DFT (PBEsol) predicts that the (100) Al5P2As3 surface (I-4m2) (7.9 Å film) has a γ_surf of 0.86 J/m².
r2SCAN meta-GGA predicts that a P dopant on a S site (site 6 of 8) in NbWMo2S8 (P1) (1 in 16) (remark: doubtful: it includes the strain energy of another functional's geometry) has a substitutional energy of 2.00 eV.
DFT (PBE) predicts that a Sb dopant on a S site in HgS (P3221) (1 in 12) (remark: doubtful) has a total magnetic moment per cell of 1 Bohr magnetons and a largest local magnetic moment (spin contribution) of 0.249 Bohr magnetons.
MACE-MPA-0 (machine-learned potential) gives ZnCdO2 (P4/mmm) an enthalpy of formation of -1.20 eV atom⁻¹.